First-principles data

| formula | space group | system | theory | ionization potential [eV] |
|---|---|---|---|---|
| rhombohedral Cd5S4Se | R-3m, #166 | (11-20) surface plane, 7.7 Å slab | r2SCAN | 5.36 |
| Cl6Cu2Sn | - | point defect V_{Sn} (q = 0) in a sheet, simulation box of 36 atoms | HSE12s | 6.46 |
| orthorhombic MgSSe2Zn2 | Imm2, #44 | (100) surface plane, 9.9 Å slab | r2SCAN+D3(BJ)-ATM | 6.06 |
| monoclinic gadolinium niobate | P2/c, #13 | (010) surface plane, 10.9 Å slab | HSE06 | 8.01 |